Calculations on interstitial oxygen near the interface between amorphous Al2O3 and the underlying amorphous InGaZnO4 (4.4 Å into the amorphous InGaZnO4 from interface 1, bonded to 2 O at charge +2, bonded to 2 Ga + 1 Zn at charge -2, Fermi level at the VBM of amorphous InGaZnO4, against O2 molecules) with HSE06 (remark: one site in one model; its depth differs with its charge; not checked against measurements) yield a ΔE_f, charge state +1 of -0.10 eV.
Calculations on a Zn atom (bonded to 4 O; 3.81 Å from the defect) at an O vacancy holding one H (charge -1; as H on metal; the missing O was bonded to 4 Zn; nearest metals Zn at 1.6 Å, Zn at 1.7 Å, Zn at 1.7 Å, Zn at 2.2 Å and Zn at 3.5 Å) in a-GaZnO (Ga:Zn = 1:5) with LAK on r2SCAN geometries (remark: such values missed their lab check; a learned potential made the glass; metals trap two of the electrons, and in HSE06 such forms are almost never as stable as charge +1) yield a C_Q (e²qQ/h) of ⁶⁷Zn of -33.3 MHz.
Calculations on an ordered monolayer of the alcohol C10H5F17O (R-OH → RO* + ½ H2, R = 1H,1H,2H,2H-perfluorodecyl) on Cu(111) (clean surface) (2.6 molecules per nm², 1 per cell) with BEEF-vdW on rev-vdW-DF2 geometries (remark: not checked against measurements) yield a ΔE_rxn per molecule (vs uncoated surface + gas, negative if favourable) of -0.68 eV and a bare-surface work function Φ_0 of 4.99 eV.
With rev-vdW-DF2 on r2SCAN+rVV10 geometries, we obtain for one He atom in Y2O3 in the amorphous state (at one cell's lowest site, centred 2.25 Å from the nearest atom of the undisturbed glass, closest contact He to Y 2.32 Å) (remark: not checked against measurements; a learned potential made the glass) a dissolution energy (referenced to the free gas, negative if favorable) of 0.45 eV.